Computed values

Formula & Functional & Remark & Result \\
\hline
CdBr2 on HfS3 & r2SCAN+rVV10 & - & Eb 12.4 meV Å⁻²; vdW gap width 3.47 Å; interface dipole Δ -0.0140 eV \\
Fm-3m NiSi2(110) on Fd-3m C(100), fit 3 & r2SCAN+rVV10 & - & shortest interfacial contact distance 1.88 Å \\
trigonal CuScS₂ (112̄0)/zinc-blende ZnTe (110) heterojunction & r2SCAN+rVV10 with HSE06 band edges & - & valence band step from ZnTe to CuScS₂ -0.345 eV; conduction band step from ZnTe to CuScS₂ -0.530 eV \\
SrSnO3/Sr0.5Ca0.5ZrO3 on Sr0.5Ca0.5ZrO3(001) & a dielectric-dependent hybrid+SOC & this method failed a lab check: barrier for electrons & conduction band step from SrSnO₃ to Sr₀.₅Ca₀.₅ZrO₃ 1.88 eV \\
cubic Sc₃InN (100) on top of fcc Au (100) & r2SCAN+rVV10 & - & ideal work of separation 2.94 J m⁻²; shortest interfacial contact distance 2.73 Å; V_CPD -1.76 eV \\
monoclinic GaTe (201̄)/rhombohedral SrZrN₂ (101̄4) heterojunction & r2SCAN+rVV10 with HSE06 band edges & - & valence band step from SrZrN₂ to GaTe -0.929 eV; conduction band step from SrZrN₂ to GaTe -0.426 eV \\
monolayer MoSe2 on Al(111) & r2SCAN+rVV10 with HSE06 band edges & this method failed a lab check: a barrier's change between two contacts, against spectra & n-type Schottky barrier 0.492 eV; p-type Schottky barrier 1.31 eV \\
tetragonal La₂Pd₂O₅ (110) on top of hexagonal MoS₂ (0001), lattice match 2 & r2SCAN+rVV10 & - & ideal work of separation 0.664 J m⁻²; shortest interfacial contact distance 2.74 Å; interface dipole Δ -1.15 eV \\